compound  system  theory  remark  stable charge across the gap of amorphous InGaZnO4 [e]
V_O with added S near the a-SiO₂/a-InGaZnO₄ interface  1.2 Å into the amorphous InGaZnO4 from interface 2  HSE  one site in one model; shallow levels aren't counted  0.00
an O vacancy with added 2 H near the interface of amorphous Al2O3 on amorphous InGaZnO4  1.5 Å into the amorphous InGaZnO4 from interface 1  r²SCAN  one site in one model; shallow levels aren't counted; the passivant doesn't stay bonded at the defect; includes a wider rearrangement of the stack  4
an O vacancy near the interface of amorphous HfO2 on amorphous InGaZnO4  1.0 Å into the amorphous InGaZnO4 from interface 1  HSE  one site in one model; shallow levels aren't counted; includes a wider rearrangement of the stack; a lower structure may be missing  2